Computed values

crystal	system	theory	remark	ionisation energy minus that of the adsorbate-free film (taken from the bulk valence band edge, mean of both sides) [eV]
freestanding (100)-oriented Hf0.5Zr0.5O2 thin film 6 cation layers thick, cut from the ferroelectric orthorhombic Pca2_1 phase	polar axis c, Hf and Zr in alternate planes, with 1 × (O replaced by NH) on each face per 26 Å² cell	HSE06 on r²SCAN+rVV10 geometries	not checked against measurements; the bare film is only metastable; sensitive to the arrangement of H	-1.06